Computed values

We ran r²SCAN on Y$_2$Co$_3$Al (P6$_3$/mmc, no. 194) and found that its absorption of a small sphere in water (400 to 700 nm) is 15 μm²/μm³ and its absorption of a small sphere in water (700 to 1350 nm) is 4.5 μm²/μm³. When V$_5$Ru$_2$ (C2/m, no. 12) is calculated with r²SCAN, the absorption of a small sphere in water (400 to 700 nm) is 7.8 μm²/μm³ and the absorption of a small sphere in water (700 to 1350 nm) is 3.6 μm²/μm³. When Mg$_3$In$_{12}$Sn (P4/mmm, no. 123) is calculated with r²SCAN, the absorption of a small sphere in water (400 to 700 nm) is 3.5 μm²/μm³ and the absorption of a small sphere in water (700 to 1350 nm) is 0.82 μm²/μm³. We ran r²SCAN on La$_2$Ir$_5$Zn$_5$ (Pmmm, no. 47) and found that its absorption of a small sphere in water (400 to 700 nm) is 19 μm²/μm³ and its absorption of a small sphere in water (700 to 1350 nm) is 4.3 μm²/μm³. We ran r²SCAN on LaNi$_2$Si$_2$N (I4/mmm, no. 139) and found that its absorption of a small sphere in water (400 to 700 nm) is 18 μm²/μm³ and its absorption of a small sphere in water (700 to 1350 nm) is 12 μm²/μm³. We ran r²SCAN on Hf$_2$TaSi$_2$ (P4/mbm, no. 127) and found that its absorption of a small sphere in water (400 to 700 nm) is 14 μm²/μm³ and its absorption of a small sphere in water (700 to 1350 nm) is 5.2 μm²/μm³. We ran r2SCAN+rVV10 on Sr$_2$La$_4$Bi$_3$O$_2$ (I4/mmm, no. 139) and found that its absorption of a small sphere in water (400 to 700 nm) is 9.7 μm²/μm³ and its absorption of a small sphere in water (700 to 1350 nm) is 9.9 μm²/μm³. We ran r²SCAN on CaAlGe (P6$_3$/mmc, no. 194) and found that its absorption of a small sphere in water (400 to 700 nm) is 12 μm²/μm³ and its absorption of a small sphere in water (700 to 1350 nm) is 2.1 μm²/μm³. When SrPd$_4$SbP$_2$ (P4/mmm, no. 123) is calculated with r²SCAN, the absorption of a small sphere in water (400 to 700 nm) is 24 μm²/μm³ and the absorption of a small sphere in water (700 to 1350 nm) is 8.9 μm²/μm³. We ran r²SCAN on Zr$_2$Pd$_4$Al$_3$ (C2/m, no. 12) and found that its absorption of a small sphere in water (400 to 700 nm) is 15 μm²/μm³ and its absorption of a small sphere in water (700 to 1350 nm) is 6.7 μm²/μm³. We ran r²SCAN on BaPd$_2$Ge (Pmmn, no. 59) and found that its absorption of a small sphere in water (400 to 700 nm) is 27 μm²/μm³ and its absorption of a small sphere in water (700 to 1350 nm) is 4.6 μm²/μm³. We ran r²SCAN on Pt$_3$InSb$_2$ (Cmcm, no. 63) and found that its absorption of a small sphere in water (400 to 700 nm) is 19 μm²/μm³ and its absorption of a small sphere in water (700 to 1350 nm) is 5.3 μm²/μm³. When YMg4Ag (P-62m) is calculated with r²SCAN, the absorption of a small sphere in water (400 to 700 nm) is 19 μm²/μm³ and the absorption of a small sphere in water (700 to 1350 nm) is 4.4 μm²/μm³. When MgAu$_2$Ge (P2$_1$/m, no. 11) is calculated with r²SCAN, the absorption of a small sphere in water (400 to 700 nm) is 12 μm²/μm³ and the absorption of a small sphere in water (700 to 1350 nm) is 4.0 μm²/μm³. When Zr4RhBi2 (I4/mcm) is calculated with r²SCAN, the absorption of a small sphere in water (400 to 700 nm) is 13 μm²/μm³ and the absorption of a small sphere in water (700 to 1350 nm) is 4.9 μm²/μm³. When Nb$_{14}$MoIr (P4/mmm, no. 123) is calculated with r²SCAN, the absorption of a small sphere in water (400 to 700 nm) is 12 μm²/μm³ and the absorption of a small sphere in water (700 to 1350 nm) is 3.8 μm²/μm³.